Computed values

PtAu4Cu3 [No. 47] | EAM (force field) | volume: 15 Å³ per atom
CsScZnF6 [P312] | PET-MAD-S 1.6+D3(BJ) (machine-learned potential) | volume: 18 Å³ per atom
Y2Pd3ZnSi4 [No. 115] | r2SCAN+D3(BJ) | volume: 17 Å³ per atom
AgNa4Cl5 [No. 71] | r2SCANh | calculated band gap E_g: 4.1 eV
Sb2Te3 [P21/m] | r2SCANh | calculated band gap E_g: 0.6 eV; vs experiment: Sb2Te3 (R-3m): band gap = 0.3 eV (300 K)
Cs3KRb2O6 [No. 44] | DFT-PBEsol | calculated density: 4.191 g/cm³ | avg. NN distance r_NN: 2.152 Å | lattice parameter a: 6.204 Å | unit-cell parameter b: 12.52 Å | c lattice constant: 7.191 Å | average distance from the O site to its first coordination shell: 1.490 Å
Sr2Au10AlGa [P-4m2] | DFT-PBEsol | E_f: -0.5 eV/atom
Ca2SnSiP4 [I-4], on the lattice of Cd2SnSiP4 | SOGGA11 | calculated band gap E_g: 1.4 eV